Calculated properties

Q: What does HSE06 ΔSCF on r2SCAN geometries give for interstitial silver in monoclinic HfO₂ (space group P2₁/c) (charge +1, atom: Hf with 7 O at 2.07 to 2.24 Å and 1 Ag at 2.65 Å, 2.6 Å from the defect) (remark: such values missed their lab check, which had only other elements; the frozen core may make Hf's shifts 10 to 20% too large)?
A: The Hf 4f core-level binding energy shift from the defect-free crystal is 0.31 eV.